Calculated properties

the gas-phase dissociative ionization e⁻ + ZrF4(C2H4) → ZrF3(C2H4) + F⁺ + 2 e⁻
functional: CCSD(T)//ωB97X-D3(BJ)
remark: not checked against measurements
thermochemical onset at 0 K: 23.46 eV

the gas-phase dissociative electron attachment e⁻ + ScCp2(SH) → ScCp2⁻ + SH
functional: ωB97M-V//ωB97X-D3(BJ)
remark: not checked against measurements; a ground state's spin is unsure
thermochemical onset at 0 K: 3.94 eV

gas-phase ion-pair formation e⁻ + MgCpCl → MgCl⁺ + Cp⁻ + e⁻
functional: PBE0-D3(BJ)//ωB97X-D3(BJ)
remark: not checked against measurements
thermochemical onset at 0 K: 9.56 eV

gas-phase dissociative electron attachment e⁻ + Se(OiPr)2 → Se(OiPr) + OiPr⁻
functional: PBE0-D3(BJ)//ωB97X-D3(BJ)
remark: not checked against measurements
thermochemical onset at 0 K: 0.73 eV

gas-phase dissociative electron attachment e⁻ + VCpF → VCp + F⁻
functional: CCSD(T)//ωB97X-D3(BJ)
remark: not checked against measurements
thermochemical onset at 0 K: 3.36 eV

gas-phase dissociative ionization e⁻ + GaCl(NEt2) → GaCl⁺ + NEt2 + 2 e⁻
functional: CCSD(T)//ωB97X-D3(BJ)
remark: not checked against measurements
thermochemical onset at 0 K: 10.84 eV

gas-phase dissociative ionization e⁻ + InCl3(OMe2) → InCl3 + Me2O⁺ + 2 e⁻
functional: CCSD(T)//ωB97X-D3(BJ)
remark: not checked against measurements
thermochemical onset at 0 K: 11.01 eV

dissociative electron attachment to gas-phase Mn(SiH3)(CO)5 producing Mn(SiH3)(CO)4⁻ and CO
functional: r²SCAN-D4//ωB97X-D3(BJ)
remark: not checked against measurements
thermochemical onset at 0 K: -0.77 eV

the gas-phase dissociative ionization e⁻ + MnCp(CO)(N2) → MnCp(N2)⁺ + CO + 2 e⁻
functional: PBE0-D3(BJ)//ωB97X-D3(BJ)
remark: not checked against measurements; a ground state's spin is unsure
thermochemical onset at 0 K: 6.86 eV

gas-phase ion-pair formation e⁻ + Ru(NMe2)2 → Ru(NMe2)⁻ + NMe2⁺ (rearranged) + e⁻
functional: CCSD(T)//ωB97X-D3(BJ)
remark: not checked against measurements
thermochemical onset at 0 K: 8.03 eV

gas-phase dissociative ionization e⁻ + AlH(SMe) → AlH + SMe⁺ (rearranged) + 2 e⁻
functional: CCSD(T)//ωB97X-D3(BJ)
remark: not checked against measurements
thermochemical onset at 0 K: 10.24 eV

gas-phase dissociative electron attachment e⁻ + CoCp(C2Me2)(CO) → Co(C2Me2)(CO) + Cp⁻, C2Me2: 2-butyne
functional: PBE0-D3(BJ)//ωB97X-D3(BJ)
remark: not checked against measurements; the double hybrid and the other functionals disagree
thermochemical onset at 0 K: 1.13 eV